First-principles data

At the r2SCAN+SOC level, electrons in LaCa2SbO6 (P21/c, monoclinic) shows a highest power factor normalised by the relaxation time at 300 K of 11 ×10¹⁰ W/(m K² s), a highest power factor normalised by the relaxation time at 600 K of 29 ×10¹⁰ W/(m K² s) and a highest power factor normalised by the relaxation time at 900 K of 44 ×10¹⁰ W/(m K² s).